## Hf2Zr4CoIn2 in Amm2
BEEF-vdW results
volume: 21.5 Å³/atom

## Ti6SiC2N2 in C2/m
PET-MAD-S 1.6 (machine-learned potential) results
volume: 11.8 Å³/atom

## MnFe4Pd2Ni in P4/mmm
DFT (PBEsol) results
volume: 12.4 Å³/atom

## Ca4Pd3Cu in Pmm2
PET-OMAD-S (machine-learned potential) results
volume: 22.6 Å³/atom

## Ru4Si3Ge3 in C222
r2SCAN meta-GGA results
volume: 14.5 Å³/atom

## Fe5Co4Ni in P4/m
EAM (force field) results
volume: 11.4 Å³/atom

## Pd4Ag2Au in C2
DFT (PBEsol) results
volume: 15.4 Å³/atom

## In2BiSe in C2/m
r2SCAN meta-GGA results
volume: 28.0 Å³/atom

## TiNbWAl in P4mm
r2SCAN meta-GGA results
volume: 16.5 Å³/atom

## Sn6Se3S2 in C2/m
PET-OMAD-S (machine-learned potential) results
volume: 25.1 Å³/atom

## CsRbHOCl in Cm
r2SCAN meta-GGA results
volume: 26.8 Å³/atom

## BeZnTe2 in I-42d
HSE06 hybrid DFT results
volume: 25.4 Å³/atom